Computed values

| compound | symmetry | method | remark | result | measured |
|---|---|---|---|---|---|
| C28H26Mn2N4O10 | P-1 | r2SCAN+rVV10 | - | hydrostatic pressure coefficient of the energy gap -163 meV/GPa; calculated band gap volume deformation potential 2.99 eV; calculated logarithmic volume derivative of the minimum direct bandgap 2.56 eV; logarithmic derivative of the magnetic moment with respect to volume -0.03; K 18.3 GPa | - |
| MnCrO3 | P-1, #2 | r2SCAN+U | - | hydrostatic pressure coefficient of the energy gap -2.7 meV/GPa; calculated band gap volume deformation potential 0.55 eV; calculated logarithmic volume derivative of the minimum direct bandgap 0.36 eV; logarithmic derivative of the magnetic moment with respect to volume 0.28; K 199 GPa | - |
| C14H13N3OS | P-1, #2 | r2SCAN+rVV10 | - | hydrostatic pressure coefficient of the energy gap -82.2 meV/GPa; calculated band gap volume deformation potential 0.94 eV; calculated logarithmic volume derivative of the minimum direct bandgap 0.55 eV; K 11.4 GPa | - |
| Rb2SOF4 | Cmcm, #63 | DFT (r2SCAN) | - | hydrostatic pressure coefficient of the energy gap 35.0 meV/GPa; calculated band gap volume deformation potential -0.90 eV; calculated logarithmic volume derivative of the minimum direct bandgap -0.83 eV; K 25.7 GPa | - |
| Na2GeS3 | P21/c | DFT (r2SCAN) | - | hydrostatic pressure coefficient of the energy gap 59.8 meV/GPa; calculated band gap volume deformation potential -1.25 eV; calculated logarithmic volume derivative of the minimum direct bandgap -1.25 eV; K 20.9 GPa | - |
| strontium stannate | R-3c, #167 | DFT (r2SCAN) | - | hydrostatic pressure coefficient of the energy gap 69.3 meV/GPa; calculated band gap volume deformation potential -11.3 eV; calculated logarithmic volume derivative of the minimum direct bandgap -11.8 eV; K 163 GPa | - |
| BaGa2GeO6 | C2/c, #15 | DFT (r2SCAN) | - | hydrostatic pressure coefficient of the energy gap 31.8 meV/GPa; calculated band gap volume deformation potential -2.08 eV; calculated logarithmic volume derivative of the minimum direct bandgap -2.78 eV; K 65.3 GPa | - |
| PrZr2F11 | Ibam, #72 | DFT (r2SCAN) | 4f levels left out | hydrostatic pressure coefficient of the energy gap 41.2 meV/GPa; calculated band gap volume deformation potential -3.52 eV; calculated logarithmic volume derivative of the minimum direct bandgap -3.89 eV; K 85.6 GPa | - |
| MnH2CPO6 | C2/m | r2SCAN+U | - | hydrostatic pressure coefficient of the energy gap -125 meV/GPa; calculated band gap volume deformation potential 7.01 eV; calculated logarithmic volume derivative of the minimum direct bandgap 6.69 eV; logarithmic derivative of the magnetic moment with respect to volume 0.02; K 56.1 GPa | - |
| BiTa7O19 | P6322, #182 | DFT (r2SCAN) | - | hydrostatic pressure coefficient of the energy gap 4.9 meV/GPa; calculated band gap volume deformation potential -1.00 eV; calculated logarithmic volume derivative of the minimum direct bandgap -1.90 eV; K 206 GPa | - |
| Ag3NbS4 | Pmn21 | DFT (r2SCAN) | - | hydrostatic pressure coefficient of the energy gap -37.8 meV/GPa; calculated band gap volume deformation potential 1.93 eV; calculated logarithmic volume derivative of the minimum direct bandgap 2.20 eV; K 51.1 GPa | - |
| C6H4AgNO2 | P21/c, #14 | r2SCAN+rVV10 | - | hydrostatic pressure coefficient of the energy gap -161 meV/GPa; calculated band gap volume deformation potential 3.04 eV; calculated logarithmic volume derivative of the minimum direct bandgap 3.00 eV; K 19.0 GPa | - |
| NaLi2Sb | Fm-3m, #225 | DFT (r2SCAN) | - | hydrostatic pressure coefficient of the energy gap 18.0 meV/GPa; calculated band gap volume deformation potential -0.56 eV; calculated logarithmic volume derivative of the minimum direct bandgap -5.90 eV; K 30.9 GPa | - |
| CsNa2Cl3·2H2O | C2/c | DFT (r2SCAN) | - | hydrostatic pressure coefficient of the energy gap 172 meV/GPa; calculated band gap volume deformation potential -3.54 eV; calculated logarithmic volume derivative of the minimum direct bandgap -3.37 eV; K 20.6 GPa | - |
| BaSiS3 | C2/c, #15 | r2SCAN+rVV10 | - | hydrostatic pressure coefficient of the energy gap -1.7 meV/GPa; calculated band gap volume deformation potential 0.06 eV; calculated logarithmic volume derivative of the minimum direct bandgap -0.45 eV; K 33.1 GPa | - |
| α-mercuric chromate | - | DFT (r2SCAN) | - | hydrostatic pressure coefficient of the energy gap -147 meV/GPa; calculated band gap volume deformation potential 3.99 eV; calculated logarithmic volume derivative of the minimum direct bandgap 3.98 eV; K 27.2 GPa | - |
| CuNiTeO6 | P42nm, #102 | r2SCAN+U | - | hydrostatic pressure coefficient of the energy gap 3.3 meV/GPa; calculated band gap volume deformation potential -0.61 eV; logarithmic derivative of the magnetic moment with respect to volume 0.86; K 186 GPa | - |
| KTbCr2O8 | P212121, #19 | DFT (r2SCAN) | 4f levels left out | hydrostatic pressure coefficient of the energy gap 16.9 meV/GPa; calculated band gap volume deformation potential -0.60 eV; calculated logarithmic volume derivative of the minimum direct bandgap -0.62 eV; K 35.5 GPa | - |
| Ni2VO3(PO4) | Cm, #8 | r2SCAN+U | - | hydrostatic pressure coefficient of the energy gap -14.6 meV/GPa; calculated band gap volume deformation potential 1.96 eV; calculated logarithmic volume derivative of the minimum direct bandgap 1.89 eV; logarithmic derivative of the magnetic moment with respect to volume 0.05; K 134 GPa | - |
| BiSe2 | C2/m | r2SCAN+rVV10 | - | hydrostatic pressure coefficient of the energy gap -59.6 meV/GPa; calculated band gap volume deformation potential 1.63 eV; calculated logarithmic volume derivative of the minimum direct bandgap 1.10 eV; K 27.3 GPa | - |
| MgBeTe2 | P-4m2, #115 | r2SCAN+rVV10 | - | hydrostatic pressure coefficient of the energy gap -34.4 meV/GPa; calculated band gap volume deformation potential 1.64 eV; calculated logarithmic volume derivative of the minimum direct bandgap 1.64 eV; K 47.8 GPa | - |
| Ta2TeO8 | C2/m, #12 | DFT (r2SCAN) | - | hydrostatic pressure coefficient of the energy gap 53.0 meV/GPa; calculated band gap volume deformation potential -0.94 eV; calculated logarithmic volume derivative of the minimum direct bandgap 0.78 eV; K 17.7 GPa | - |
| C26H36N4O8Zn | P-1 | r2SCAN+rVV10 | - | hydrostatic pressure coefficient of the energy gap -202 meV/GPa; calculated band gap volume deformation potential 2.20 eV; calculated logarithmic volume derivative of the minimum direct bandgap 1.93 eV; K 10.9 GPa | - |
| 6R-PbI2 | R-3m | r2SCAN+rVV10 | - | hydrostatic pressure coefficient of the energy gap -147 meV/GPa; calculated band gap volume deformation potential 2.05 eV; calculated logarithmic volume derivative of the minimum direct bandgap 2.05 eV; K 14.0 GPa | PbI2 (CdI2 type, P-3m1): bulk modulus = 15.44 GPa (298 K, adiabatic, Hill average of single-crystal elastic constants, Brillouin scattering); PbI2 (phase not stated): pressure slope of the gap = -165 meV/GPa (80 K, shift of n = 1 exciton peak) |
| β-copper mercury iodide | - | r2SCAN+rVV10 | - | hydrostatic pressure coefficient of the energy gap 5.1 meV/GPa; calculated band gap volume deformation potential -0.12 eV; calculated logarithmic volume derivative of the minimum direct bandgap -0.12 eV; K 24.3 GPa | - |
| ammineite (Cu(NH3)2Cl2) | - | r2SCAN+rVV10 | - | hydrostatic pressure coefficient of the energy gap -77.1 meV/GPa; calculated band gap volume deformation potential 1.93 eV; calculated logarithmic volume derivative of the minimum direct bandgap 0.97 eV; logarithmic derivative of the magnetic moment with respect to volume 0.18; K 25.0 GPa | - |
| ordered Ga0.5Al0.5VO3 | R3, #146 | r2SCAN+U | - | hydrostatic pressure coefficient of the energy gap -2.9 meV/GPa; calculated band gap volume deformation potential 0.65 eV; calculated logarithmic volume derivative of the minimum direct bandgap 0.48 eV; logarithmic derivative of the magnetic moment with respect to volume 0.10; K 228 GPa | - |
| Tl5Se2I | I4/mcm, #140 | r2SCAN+rVV10 | - | hydrostatic pressure coefficient of the energy gap -70.9 meV/GPa; calculated band gap volume deformation potential 1.69 eV; calculated logarithmic volume derivative of the minimum direct bandgap 1.69 eV; K 23.9 GPa | - |
| LiCa3SbO6 | R-3c, #167 | DFT (r2SCAN) | - | hydrostatic pressure coefficient of the energy gap 65.6 meV/GPa; calculated band gap volume deformation potential -6.52 eV; calculated logarithmic volume derivative of the minimum direct bandgap -6.87 eV; K 99.5 GPa | - |
| K3DyAs2S8 | C2/c, #15 | r2SCAN+rVV10 | 4f levels left out | hydrostatic pressure coefficient of the energy gap -56.3 meV/GPa; calculated band gap volume deformation potential 1.04 eV; calculated logarithmic volume derivative of the minimum direct bandgap 1.11 eV; K 18.4 GPa | - |
| Ti3O(PO4)3 | P21/m, #11 | r2SCAN+U | - | hydrostatic pressure coefficient of the energy gap -25.9 meV/GPa; calculated band gap volume deformation potential 1.24 eV; calculated logarithmic volume derivative of the minimum direct bandgap 1.17 eV; logarithmic derivative of the magnetic moment with respect to volume 0.11; K 47.9 GPa | - |
| ZnTa2N4 | Fd-3m, #227 | DFT (r2SCAN) | - | hydrostatic pressure coefficient of the energy gap -7.0 meV/GPa; calculated band gap volume deformation potential 1.56 eV; calculated logarithmic volume derivative of the minimum direct bandgap 1.56 eV; K 223 GPa | - |